First-principles data

formula & symmetry & system & theory & result \\
\hline
Al$_{2}$In$_{2}$BAs$_{5}$ & R3m & (11-20) face, 6.0 Å thick film & r2SCAN & surface energy 0.49 J/m2 \\
BaCoGe & P4/nmm & (101) surface, 14.8 Å film & PBEsol & electronic density of states near the Fermi level (within about 0.2 eV) 0.863 states/eV per atom; spin polarization ratio near the Fermi energy -1.95 %; maximum local spin moment 0.044 Bohr magnetons \\
VMoW$_{2}$O$_{8}$ & Cmmm & (010) face, 6.8 Å thick film & PBEsol & work function Φ 5.64 eV \\
SrAu3Sn2 & C2/m & (001) surface, 13.2 Å film & PBEsol & surface energy 0.70 J/m2 \\